Ta4Mo5 (space group I4/mmm) by r²SCAN -> width of the energy range where the principal components of Re ε differ in sign 0.00 eV, avg. Im ε_inter for λ from 800 to 2500 nm 47
Sc2Ga9Al (space group P4/mmm) by r²SCAN -> width of the energy range where the principal components of Re ε differ in sign 0.00 eV, avg. Im ε_inter for λ from 800 to 2500 nm 87
Y2Au2Sn3 (space group Cmcm) by r²SCAN -> width of the energy range where the principal components of Re ε differ in sign 0.00 eV, avg. Im ε_inter for λ from 800 to 2500 nm 48
Ca8CuSn2 (space group C2/m) by r²SCAN -> width of the energy range where the principal components of Re ε differ in sign 0.00 eV, avg. Im ε_inter for λ from 800 to 2500 nm 24
Mg4Ir3Cu (space group I4/mmm) by r²SCAN -> width of the energy range where the principal components of Re ε differ in sign 0.00 eV, avg. Im ε_inter for λ from 800 to 2500 nm 42
Y2Pt4AgGe3 (space group P-4m2) by r²SCAN -> width of the energy range where the principal components of Re ε differ in sign 0.00 eV, avg. Im ε_inter for λ from 800 to 2500 nm 33
Ca6RhPt (space group Amm2) by r²SCAN+rVV10 -> width of the energy range where the principal components of Re ε differ in sign 0.00 eV, avg. Im ε_inter for λ from 800 to 2500 nm 31
BaYZn2 (space group P4/mmm) by r²SCAN -> width of the energy range where the principal components of Re ε differ in sign 0.00 eV, avg. Im ε_inter for λ from 800 to 2500 nm 25
CuAu5Al4 (space group Immm) by r²SCAN -> width of the energy range where the principal components of Re ε differ in sign 0.00 eV, avg. Im ε_inter for λ from 800 to 2500 nm 34
CoAgZn2 (space group P4/mmm) by r²SCAN -> width of the energy range where the principal components of Re ε differ in sign 0.00 eV, avg. Im ε_inter for λ from 800 to 2500 nm 25
ScMgAg (space group Pnma) by r²SCAN -> width of the energy range where the principal components of Re ε differ in sign 0.00 eV, avg. Im ε_inter for λ from 800 to 2500 nm 48
Mg3Ni9C2P (space group P-3m1) by r²SCAN -> width of the energy range where the principal components of Re ε differ in sign 0.00 eV, avg. Im ε_inter for λ from 800 to 2500 nm 37
Sr2Pd4Bi3As (space group P-4m2) by r²SCAN -> width of the energy range where the principal components of Re ε differ in sign 0.00 eV, avg. Im ε_inter for λ from 800 to 2500 nm 38
LaRh3Pd2 (space group P6/mmm) by r²SCAN -> width of the energy range where the principal components of Re ε differ in sign 0.00 eV, avg. Im ε_inter for λ from 800 to 2500 nm 48
ErGa6 (space group P4/nbm) by r²SCAN -> width of the energy range where the principal components of Re ε differ in sign 0.00 eV, avg. Im ε_inter for λ from 800 to 2500 nm 43
TiTa4Nb (space group P-3m1) by r²SCAN -> width of the energy range where the principal components of Re ε differ in sign 0.00 eV, avg. Im ε_inter for λ from 800 to 2500 nm 35
In8Sn (space group I4/mmm) by r²SCAN -> width of the energy range where the principal components of Re ε differ in sign 0.00 eV, avg. Im ε_inter for λ from 800 to 2500 nm 49
ZrTiAs2 (space group P-6m2) by r²SCAN -> width of the energy range where the principal components of Re ε differ in sign 0.00 eV, avg. Im ε_inter for λ from 800 to 2500 nm 38
CaHfRh (space group P4/nmm) by r²SCAN -> width of the energy range where the principal components of Re ε differ in sign 0.00 eV, avg. Im ε_inter for λ from 800 to 2500 nm 19
SrCaCu (space group C2/m) by r²SCAN -> width of the energy range where the principal components of Re ε differ in sign 0.00 eV, avg. Im ε_inter for λ from 800 to 2500 nm 33
Y2MgPd4Ge3 (space group P-4m2) by r²SCAN -> width of the energy range where the principal components of Re ε differ in sign 0.00 eV, avg. Im ε_inter for λ from 800 to 2500 nm 38
HoPd2Ge2 (space group I4/mmm) by r²SCAN -> width of the energy range where the principal components of Re ε differ in sign 0.00 eV, avg. Im ε_inter for λ from 800 to 2500 nm 25
YFe3Co2 (space group P6/mmm) by r²SCAN -> width of the energy range where the principal components of Re ε differ in sign 0.00 eV, avg. Im ε_inter for λ from 800 to 2500 nm 38
Y2Mg7 (space group Cmcm) by r²SCAN -> width of the energy range where the principal components of Re ε differ in sign 0.00 eV, avg. Im ε_inter for λ from 800 to 2500 nm 55
Ni2RhInB (space group P4/mmm) by r²SCAN -> width of the energy range where the principal components of Re ε differ in sign 0.00 eV, avg. Im ε_inter for λ from 800 to 2500 nm 26
Mg3RhGa3 (space group C2/m) by r²SCAN -> width of the energy range where the principal components of Re ε differ in sign 0.00 eV, avg. Im ε_inter for λ from 800 to 2500 nm 43
Ta2Fe (space group I4/mmm) by r²SCAN -> width of the energy range where the principal components of Re ε differ in sign 0.00 eV, avg. Im ε_inter for λ from 800 to 2500 nm 38
La2MgGa (space group P4/mmm) by r²SCAN -> width of the energy range where the principal components of Re ε differ in sign 0.00 eV, avg. Im ε_inter for λ from 800 to 2500 nm 32
Zr3NiPt2Zn3 (space group P-62m) by r²SCAN -> width of the energy range where the principal components of Re ε differ in sign 0.00 eV, avg. Im ε_inter for λ from 800 to 2500 nm 39
Zr5Ni2Pt (space group I4/mcm) by r²SCAN -> width of the energy range where the principal components of Re ε differ in sign 0.00 eV, avg. Im ε_inter for λ from 800 to 2500 nm 55
Sc6Pd5 (space group Cmmm) by r²SCAN -> width of the energy range where the principal components of Re ε differ in sign 0.00 eV, avg. Im ε_inter for λ from 800 to 2500 nm 34
Ca2Ir2Cu (space group Immm) by r²SCAN -> width of the energy range where the principal components of Re ε differ in sign 0.25 eV, avg. Im ε_inter for λ from 800 to 2500 nm 24